Ni₃Pt₂ in I4/mmm / DFT-PBEsol / formation energy: -0.05 eV/atom
Mn₂Rb₃CsSb₄ in Amm2 / DFT-PBEsol / formation energy: -0.18 eV/atom
CO in Fm-3m / RPA@r²SCAN (remark: doubtful: it includes the strain energy of another functional's geometry) / formation energy: 2.38 eV/atom
SnIn₂Ag₄Sb in Pm / MACE-MPA-0 (machine-learned potential) (remark: doubtful: it relaxed to a cell whose proportions differ from the given one's by over 8%) / formation energy: 0.01 eV/atom
BiAgNa₂S₄ in I4̄ / DFT-HSE06 / formation energy: -0.49 eV/atom
Hf₅BiN₄ in C2/m / DFT-r2SCAN / formation energy: -1.35 eV/atom
MgHg₂PbTe₄ in R3m / DFT (LDA) / formation energy: -0.27 eV/atom
In₅Au₃Ag₃Cu in P3m1 / N12 / formation energy: 0.03 eV/atom
CuCoTa₂ in I4/mmm / DFT-r2SCAN / formation energy: 0.09 eV/atom
Co₉Fe₇ in I4/mmm / DFT-PBEsol (remark: doubtful) / formation energy: 0.07 eV/atom
K2NaNF6 in Fm-3m / DFT-r2SCAN / formation energy: -1.72 eV/atom
InSbTe₂ in C2/m / DFT-HSE06 / formation energy: -0.19 eV/atom